{"formula": "ordered Cd0.5Zn0.5O", "sg": "R3m", "case": "(11-20) surface, 3.4 Å thick", "xc": "DFT (PBE)", "VBM depth below vacuum [eV]": 5.54}
{"formula": "PdSiW", "sg": "Pnma", "xc": "DFT (PBE)", "heat of formation [eV atom⁻¹]": -0.20}
{"formula": "AlBN2", "sg": "P3m1", "case": "Ge-on-Al substitution, on 1 of 9 sublattice sites", "xc": "DFT (PBE)", "substitution energy E_sub [eV]": 5.12}
{"formula": "SSeSn", "case": "two-dimensional (2D) nanosheet", "xc": "DFT (r2SCAN)", "calculated maximum gap around the Fermi energy [eV]": 1.306, "calculated highest occupied to lowest unoccupied eigenvalue gap [eV]": 1.306}
{"formula": "HfTiO4", "sg": "I-4m2", "xc": "DFT (PBE)", "orientationally averaged electronic relative permittivity ε_r,∞": 5.388}
{"formula": "MoNbSSe3", "sg": "P3m1", "case": "P-on-S substitution (next to 3 Nb), on 1 of 6 sublattice sites", "xc": "GFN1-xTB (tight binding)", "remark": "doubtful: it relaxed to a cell whose proportions differ from the given one's by over 8%", "density of states within about 0.4 eV of the Fermi energy [states/eV per atom]": 0.595}
{"formula": "indium(II) sulfide (InS)", "sg": "P6_3/mmc", "case": "Zn-on-In substitution, on 1 of 16 sublattice sites", "xc": "PBE+D3(BJ)", "remark": "doubtful: the moment doesn't fit the electron count, so bands are partly filled on this k-mesh", "net spin magnetic moment per cell [Bohr magnetons]": 0.556, "maximum spin magnetic moment on a single atom [Bohr magnetons]": 0.030}
{"formula": "CaO6SrTi2", "sg": "I-42m", "case": "(100) surface, 5.5 Å thick", "xc": "rigid-ion Morse (force field)", "γ_surf [J/m^2]": 1.34}
{"formula": "Pt2Se4Te4TiZr", "case": "two-dimensional (2D) nanosheet", "xc": "DFT (r2SCAN)", "E_mix (reference: TiPtSe2Te2 and ZrPtSe2Te2 sheets of the same type) [meV per atom]": 3.321}
{"formula": "ordered Mg0.5Zn0.5F2", "sg": "Cmmm", "case": "(100) surface, 10.1 Å thick", "xc": "DFT (PBE)", "electron affinity [eV]": 4.65}
{"formula": "gamma-gallium(II) selenide", "case": "neutral interstitial Se, 28-atom cell, Se-rich growth conditions", "xc": "r2SCAN+D3(BJ)", "remark": "doubtful: it includes the strain energy of another functional's geometry", "formation energy [eV]": 1.08}
{"formula": "Be4HfSi4Ti3", "sg": "P2/m", "case": "Ta-on-Ti substitution (site 3 of 3), on 1 of 6 sublattice sites", "xc": "DFT (PBEsol)", "substitution energy E_sub [eV]": 0.57}
{"formula": "ordered InSe0.5S0.5", "sg": "R3m", "case": "two-dimensional (2D) nanosheet, N = 3 layers", "xc": "r2SCAN+D4", "remark": "doubtful", "electron affinity [eV]": 4.82}
{"formula": "tantalum(IV) selenide (TaSe2)", "case": "neutral vacant Se site in a sheet, simulation box of 36 atoms", "xc": "DFT (PBE)", "vertical height h between the lowest and highest atoms [Å]": 3.460, "average outward breathing displacement of the defect's nearest neighbours [Å]": 0.353, "largest atomic shift in the host crystal [Å]": 0.880}
{"formula": "Br2Cl4Rb2Sn", "sg": "I4/mmm", "xc": "SevenNet-l3i5 (machine-learned potential)", "atomic volume [A^3/atom]": 33.4}
{"formula": "MgCuZnO3", "sg": "P3m1", "case": "(11-20) surface, 6.4 Å film", "xc": "DFT (PBEsol)", "density of states within about 0.2 eV of the Fermi energy [states/eV per atom]": 0.427, "spin polarization ratio near the Fermi energy [%]": -65.47, "maximum spin magnetic moment on a single atom [Bohr magnetons]": 0.545}